First-principles data

We ran ωB97M-V/SMD//B3LYP-D4 on the first intermediate in the aqueous cleavage of the Si-Sb bond of Si(OH)3-SbH2 (a cluster model of antimony-doped silicon) by HF (3 further explicit waters, etchant at 1 mol/L, associative path; at this point: adduct) and found that its WBI of the Si–Sb bond to the leaving group is 0.86, its central Si atomic charge (IAO) is 1.56 e, its IAO charge q(Sb) of the leaving atom is 0.06 e and its Si-F Wiberg bond order (new bond) is 0.46.